compound & symmetry & case & theory & remark & relaxed cleavage energy (sum over both faces) [J/m²] \\
\hline
Al & Fm$\bar{3}$m & cleavage along a (111) plane doped with W at Al sites, tungsten sheet concentration 3.63/nm², equivalent to 1 in every 4 primitive planar cells, neutral supercell, split at an interlayer distance of 2.30 Å & r2SCAN+rVV10 on r2SCAN geometries & not checked against measurements & 2.56 \\
Cu & Fm-3m & cleavage through a sheet of interstitial H in the (111) plane, 9.04 H per nm² or 1 per 2 primitive cells of the plane, neutral cell, cut between atomic planes 2.06 Å apart & PBEsol on rescaled r2SCAN geometries & not checked against measurements & 2.32 \\